Relaxed structures from a DFT study of the step GeH3CH3(g) → GeH2CH3* + H* (at the two atoms of one dimer (bare Si and bare Si)) on clean Si(001)-2×1

They can include metastable forms, forms that only their symmetry keeps from distorting, and reference structures, such as a clean host or a free molecule. Many lattices were held, and may come from another functional. Learned potentials proposed many of the starting structures, and made any amorphous part.

A slab (1 C, 1 Ge, 38 H and 112 Si atoms), relaxed in r2SCAN+rVV10 with the first 64 atoms held:
152
Lattice="15.3748 0 0 0 15.3748 0 0 0 23" pbc="T T F"
H 1.922 0.789 4.75
H 5.766 0.789 4.75
H 9.609 0.789 4.75
H 13.453 0.789 4.75
H 1.922 3.055 4.75
H 5.766 3.055 4.75
H 9.609 3.055 4.75
H 13.453 3.055 4.75
H 1.922 4.633 4.75
H 5.766 4.633 4.75
H 9.609 4.633 4.75
H 13.453 4.633 4.75
H 1.922 6.899 4.75
H 5.766 6.899 4.75
H 9.609 6.899 4.75
H 13.453 6.899 4.75
H 1.922 8.476 4.75
H 5.766 8.476 4.75
H 9.609 8.476 4.75
H 13.453 8.476 4.75
H 1.922 10.742 4.75
H 5.766 10.742 4.75
H 9.609 10.742 4.75
H 13.453 10.742 4.75
H 1.922 12.32 4.75
H 5.766 12.32 4.75
H 9.609 12.32 4.75
H 13.453 12.32 4.75
H 1.922 14.586 4.75
H 5.766 14.586 4.75
H 9.609 14.586 4.75
H 13.453 14.586 4.75
Si 1.922 1.922 5.718
Si 5.766 1.922 5.718
Si 9.609 1.922 5.718
Si 13.453 1.922 5.718
Si 1.922 5.766 5.718
Si 5.766 5.766 5.718
Si 9.609 5.766 5.718
Si 13.453 5.766 5.718
Si 1.922 9.609 5.718
Si 5.766 9.609 5.718
Si 9.609 9.609 5.718
Si 13.453 9.609 5.718
Si 1.922 13.453 5.718
Si 5.766 13.453 5.718
Si 9.609 13.453 5.718
Si 13.453 13.453 5.718
Si 0 1.922 7.077
Si 3.844 1.922 7.077
Si 7.687 1.922 7.077
Si 11.531 1.922 7.077
Si 0 5.766 7.077
Si 3.844 5.766 7.077
Si 7.687 5.766 7.077
Si 11.531 5.766 7.077
Si 0 9.609 7.077
Si 3.844 9.609 7.077
Si 7.687 9.609 7.077
Si 11.531 9.609 7.077
Si 0 13.453 7.077
Si 3.844 13.453 7.077
Si 7.687 13.453 7.077
Si 11.531 13.453 7.077
Si 3.861 0 8.436
Si 7.623 0 8.432
Si 11.544 0 8.436
Si 15.31 0 8.43
Si 3.904 3.841 8.427
Si 7.673 3.842 8.434
Si 11.591 3.843 8.434
Si 15.355 3.844 8.435
Si 3.858 7.688 8.433
Si 7.629 7.688 8.426
Si 11.559 7.688 8.426
Si 15.312 7.687 8.431
Si 3.904 11.533 8.429
Si 7.673 11.532 8.435
Si 11.589 11.53 8.436
Si 15.354 11.531 8.435
Si 1.89 0 9.688
Si 9.575 0.002 9.693
Si 1.951 3.844 9.686
Si 9.637 3.845 9.697
Si 1.891 7.688 9.69
Si 9.59 7.69 9.67
Si 1.951 11.531 9.687
Si 9.635 11.529 9.702
Si 5.739 -0.001 9.893
Si 13.424 0 9.889
Si 5.79 3.835 9.88
Si 13.478 3.847 9.892
Si 5.741 7.688 9.88
Si 13.43 7.687 9.892
Si 5.791 11.538 9.882
Si 13.477 11.526 9.893
Si 1.923 1.923 11.011
Si 9.609 1.922 11.025
Si 1.924 5.764 11.014
Si 9.652 5.777 10.992
Si 1.922 9.611 11.014
Si 9.644 9.598 11.003
Si 1.922 13.453 11.013
Si 9.608 13.456 11.023
Si 5.768 1.921 11.302
Si 13.454 1.922 11.296
Si 5.755 5.759 11.273
Si 13.445 5.766 11.303
Si 5.755 9.614 11.28
Si 13.443 9.607 11.305
Si 5.768 13.453 11.303
Si 13.454 13.453 11.295
Si 0.109 1.816 12.547
Si 3.737 2.028 12.547
Si 3.741 5.656 12.547
Si 11.407 5.716 12.545
Si 7.804 5.808 12.472
Si 0.105 5.87 12.545
Si 0.104 9.502 12.546
Si 7.798 9.567 12.494
Si 3.738 9.72 12.548
Si 11.405 9.655 12.549
Si 3.737 13.347 12.549
Si 0.107 13.557 12.547
Si 7.793 1.807 12.565
Si 11.43 2.026 12.555
Si 11.43 13.354 12.552
Si 7.794 13.568 12.564
Si 2.851 0 13.284
Si 10.545 0.002 13.291
Si 0.993 3.845 13.283
Si 8.719 3.818 13.276
Si 2.863 7.688 13.28
Si 0.991 11.528 13.281
Si 8.72 11.559 13.284
Si 10.853 7.683 13.73
Si 8.446 7.682 13.755
Si 0.626 -0.001 14.004
Si 8.319 0 14.022
Si 3.221 3.842 14.008
Si 10.932 3.865 13.977
Si 0.638 7.685 13.998
Si 3.217 11.532 14.008
Si 10.933 11.513 13.971
H 11.358 7.68 15.135
H 5.891 8.093 15.624
H 6.622 5.103 15.718
Ge 7.31 7.545 15.845
C 7.208 5.684 16.434
H 8.208 5.255 16.511
H 7.998 8.417 16.899
H 6.721 5.628 17.408

A slab (1 C, 1 Ge, 38 H and 112 Si atoms), relaxed in rev-vdW-DF2 with the first 64 atoms held:
152
Lattice="15.3748 0 0 0 15.3748 0 0 0 23" pbc="T T F"
H 1.922 0.789 4.75
H 5.766 0.789 4.75
H 9.609 0.789 4.75
H 13.453 0.789 4.75
H 1.922 3.055 4.75
H 5.766 3.055 4.75
H 9.609 3.055 4.75
H 13.453 3.055 4.75
H 1.922 4.633 4.75
H 5.766 4.633 4.75
H 9.609 4.633 4.75
H 13.453 4.633 4.75
H 1.922 6.899 4.75
H 5.766 6.899 4.75
H 9.609 6.899 4.75
H 13.453 6.899 4.75
H 1.922 8.476 4.75
H 5.766 8.476 4.75
H 9.609 8.476 4.75
H 13.453 8.476 4.75
H 1.922 10.742 4.75
H 5.766 10.742 4.75
H 9.609 10.742 4.75
H 13.453 10.742 4.75
H 1.922 12.32 4.75
H 5.766 12.32 4.75
H 9.609 12.32 4.75
H 13.453 12.32 4.75
H 1.922 14.586 4.75
H 5.766 14.586 4.75
H 9.609 14.586 4.75
H 13.453 14.586 4.75
Si 1.922 1.922 5.718
Si 5.766 1.922 5.718
Si 9.609 1.922 5.718
Si 13.453 1.922 5.718
Si 1.922 5.766 5.718
Si 5.766 5.766 5.718
Si 9.609 5.766 5.718
Si 13.453 5.766 5.718
Si 1.922 9.609 5.718
Si 5.766 9.609 5.718
Si 9.609 9.609 5.718
Si 13.453 9.609 5.718
Si 1.922 13.453 5.718
Si 5.766 13.453 5.718
Si 9.609 13.453 5.718
Si 13.453 13.453 5.718
Si 0 1.922 7.077
Si 3.844 1.922 7.077
Si 7.687 1.922 7.077
Si 11.531 1.922 7.077
Si 0 5.766 7.077
Si 3.844 5.766 7.077
Si 7.687 5.766 7.077
Si 11.531 5.766 7.077
Si 0 9.609 7.077
Si 3.844 9.609 7.077
Si 7.687 9.609 7.077
Si 11.531 9.609 7.077
Si 0 13.453 7.077
Si 3.844 13.453 7.077
Si 7.687 13.453 7.077
Si 11.531 13.453 7.077
Si 3.86 0 8.447
Si 7.623 0 8.443
Si 11.544 0 8.447
Si 15.31 0 8.444
Si 3.903 3.841 8.44
Si 7.674 3.842 8.445
Si 11.593 3.843 8.446
Si 15.356 3.844 8.446
Si 3.857 7.688 8.444
Si 7.629 7.688 8.438
Si 11.56 7.688 8.437
Si 15.312 7.687 8.444
Si 3.903 11.533 8.441
Si 7.674 11.532 8.446
Si 11.59 11.531 8.448
Si 15.355 11.531 8.447
Si 1.891 0 9.714
Si 9.575 0.001 9.717
Si 1.951 3.844 9.712
Si 9.638 3.844 9.72
Si 1.892 7.688 9.716
Si 9.592 7.69 9.692
Si 1.95 11.531 9.713
Si 9.635 11.53 9.726
Si 5.737 -0.001 9.91
Si 13.423 0 9.909
Si 5.792 3.835 9.896
Si 13.48 3.848 9.912
Si 5.74 7.688 9.896
Si 13.429 7.687 9.913
Si 5.792 11.539 9.899
Si 13.479 11.526 9.913
Si 1.924 1.924 11.049
Si 9.656 5.776 11.024
Si 9.647 9.599 11.036
Si 9.611 1.921 11.06
Si 1.924 5.764 11.053
Si 1.923 9.611 11.052
Si 1.923 13.453 11.05
Si 9.609 13.457 11.06
Si 5.769 1.922 11.326
Si 13.455 1.922 11.324
Si 5.753 5.759 11.296
Si 13.446 5.766 11.332
Si 5.752 9.614 11.302
Si 13.443 9.608 11.334
Si 5.769 13.452 11.326
Si 13.455 13.453 11.323
Si 7.8 5.808 12.506
Si 7.793 9.568 12.528
Si 0.104 1.807 12.593
Si 7.788 1.797 12.606
Si 3.745 2.039 12.591
Si 11.436 2.033 12.599
Si 3.748 5.648 12.591
Si 11.412 5.707 12.588
Si 0.101 5.879 12.592
Si 0.1 9.493 12.591
Si 3.744 9.729 12.592
Si 11.409 9.665 12.592
Si 3.745 13.337 12.592
Si 11.435 13.346 12.598
Si 0.103 13.566 12.593
Si 7.788 13.579 12.607
Si 2.854 0 13.326
Si 10.541 0.002 13.34
Si 0.996 3.845 13.331
Si 8.724 3.815 13.32
Si 2.865 7.688 13.328
Si 0.994 11.528 13.329
Si 8.723 11.563 13.329
Si 8.443 7.683 13.799
Si 10.86 7.683 13.774
Si 0.614 -0.001 14.09
Si 8.297 0.002 14.108
Si 3.242 3.843 14.096
Si 10.952 3.866 14.064
Si 0.623 7.686 14.087
Si 3.237 11.533 14.096
Si 10.952 11.512 14.06
H 11.366 7.681 15.193
H 5.843 8.085 15.645
H 6.598 5.084 15.748
Ge 7.277 7.544 15.887
C 7.182 5.67 16.476
H 8.194 5.245 16.554
H 7.95 8.429 16.959
H 6.688 5.607 17.456

A slab (1 C, 1 Ge, 38 H and 112 Si atoms), relaxed in PBEsol with the first 64 atoms held:
152
Lattice="15.3748 0 0 0 15.3748 0 0 0 23" pbc="T T F"
H 1.922 0.789 4.75
H 5.766 0.789 4.75
H 9.609 0.789 4.75
H 13.453 0.789 4.75
H 1.922 3.055 4.75
H 5.766 3.055 4.75
H 9.609 3.055 4.75
H 13.453 3.055 4.75
H 1.922 4.633 4.75
H 5.766 4.633 4.75
H 9.609 4.633 4.75
H 13.453 4.633 4.75
H 1.922 6.899 4.75
H 5.766 6.899 4.75
H 9.609 6.899 4.75
H 13.453 6.899 4.75
H 1.922 8.476 4.75
H 5.766 8.476 4.75
H 9.609 8.476 4.75
H 13.453 8.476 4.75
H 1.922 10.742 4.75
H 5.766 10.742 4.75
H 9.609 10.742 4.75
H 13.453 10.742 4.75
H 1.922 12.32 4.75
H 5.766 12.32 4.75
H 9.609 12.32 4.75
H 13.453 12.32 4.75
H 1.922 14.586 4.75
H 5.766 14.586 4.75
H 9.609 14.586 4.75
H 13.453 14.586 4.75
Si 1.922 1.922 5.718
Si 5.766 1.922 5.718
Si 9.609 1.922 5.718
Si 13.453 1.922 5.718
Si 1.922 5.766 5.718
Si 5.766 5.766 5.718
Si 9.609 5.766 5.718
Si 13.453 5.766 5.718
Si 1.922 9.609 5.718
Si 5.766 9.609 5.718
Si 9.609 9.609 5.718
Si 13.453 9.609 5.718
Si 1.922 13.453 5.718
Si 5.766 13.453 5.718
Si 9.609 13.453 5.718
Si 13.453 13.453 5.718
Si 0 1.922 7.077
Si 3.844 1.922 7.077
Si 7.687 1.922 7.077
Si 11.531 1.922 7.077
Si 0 5.766 7.077
Si 3.844 5.766 7.077
Si 7.687 5.766 7.077
Si 11.531 5.766 7.077
Si 0 9.609 7.077
Si 3.844 9.609 7.077
Si 7.687 9.609 7.077
Si 11.531 9.609 7.077
Si 0 13.453 7.077
Si 3.844 13.453 7.077
Si 7.687 13.453 7.077
Si 11.531 13.453 7.077
Si 3.858 0 8.434
Si 7.616 0 8.431
Si 11.542 0 8.433
Si 15.303 0 8.43
Si 3.909 3.841 8.427
Si 7.675 3.842 8.432
Si 11.595 3.843 8.435
Si 15.354 3.844 8.433
Si 3.856 7.688 8.431
Si 7.623 7.688 8.427
Si 11.558 7.688 8.425
Si 15.304 7.688 8.432
Si 3.909 11.533 8.428
Si 7.675 11.532 8.433
Si 11.593 11.531 8.437
Si 15.354 11.531 8.434
Si 1.886 0 9.687
Si 9.571 0.001 9.69
Si 1.952 3.844 9.684
Si 9.638 3.844 9.7
Si 1.887 7.688 9.688
Si 9.589 7.689 9.668
Si 1.952 11.532 9.685
Si 9.637 11.529 9.704
Si 5.732 -0.001 9.891
Si 13.418 0 9.887
Si 5.796 3.834 9.877
Si 13.482 3.848 9.893
Si 5.735 7.688 9.878
Si 13.424 7.687 9.894
Si 5.796 11.538 9.88
Si 13.48 11.526 9.894
Si 1.923 1.923 11.013
Si 9.61 1.919 11.027
Si 1.922 5.764 11.016
Si 9.65 5.777 10.997
Si 1.921 9.611 11.016
Si 9.643 9.596 11.006
Si 1.923 13.452 11.016
Si 9.609 13.458 11.026
Si 5.77 1.921 11.295
Si 13.455 1.921 11.291
Si 5.75 5.759 11.266
Si 13.443 5.766 11.301
Si 5.75 9.614 11.273
Si 13.44 9.607 11.303
Si 5.769 13.452 11.295
Si 13.455 13.454 11.29
Si 0.106 1.797 12.546
Si 3.741 2.047 12.543
Si 3.741 5.638 12.543
Si 11.408 5.701 12.545
Si 7.795 5.813 12.471
Si 0.101 5.887 12.542
Si 0.1 9.485 12.542
Si 7.79 9.561 12.49
Si 3.739 9.739 12.546
Si 11.405 9.671 12.549
Si 3.742 13.329 12.546
Si 0.104 13.575 12.546
Si 7.79 1.784 12.561
Si 11.435 2.039 12.552
Si 11.434 13.339 12.55
Si 7.79 13.59 12.561
Si 2.842 0 13.231
Si 10.531 0.002 13.248
Si 1.004 3.844 13.235
Si 8.735 3.809 13.224
Si 2.85 7.689 13.231
Si 1.003 11.528 13.233
Si 8.737 11.568 13.227
Si 10.856 7.683 13.712
Si 8.454 7.682 13.758
Si 0.634 -0.001 14.028
Si 3.217 3.842 14.032
Si 10.932 3.863 13.999
Si 0.64 7.686 14.02
Si 3.214 11.534 14.034
Si 10.932 11.515 13.996
Si 8.318 0 14.051
H 11.352 7.681 15.136
H 5.93 8.111 15.668
H 6.676 5.106 15.755
Ge 7.355 7.553 15.871
C 7.26 5.702 16.475
H 8.271 5.273 16.56
H 8.074 8.439 16.904
H 6.765 5.653 17.457
